First-principles data

1. α-quartz SiO2 in P3221, Au on Si's site, charge +1, spin 1, about C1 symmetry, nucleus: O with 1 Si at 1.65 Å and 1 Au at 1.87 Å, 1.87 Å from the atom with the most spin, the lower in isotropic coupling's size of 2 such: PBEsol on HSE06 geometries Fermi contact hyperfine coupling a_iso of ¹⁷O -5.58 MHz, b(¹⁷O) in A∥ = a + 2b -21.4 MHz, ¹⁷O CQ 6.63 MHz, integrated spin magnetization in the atom's Voronoi volume 0.290 electrons
2. monoclinic hafnium oxide, substitutional cobalt on the hafnium site, charge +2, spin 3/2, about C1 symmetry, nucleus: O with 1 Co at 1.97 Å and 2 Hf at 2.30 to 2.44 Å, 1.97 Å from the atom with the most spin: DD-PBE0 on HSE06 geometries (remark: a lower, rearranged state exists; the ground state is unsure) Fermi contact hyperfine coupling a_iso of ¹⁷O -20.5 MHz, b(¹⁷O) in A∥ = a + 2b -42.6 MHz, ¹⁷O CQ -12.8 MHz, integrated spin magnetization in the atom's Voronoi volume 0.893 electrons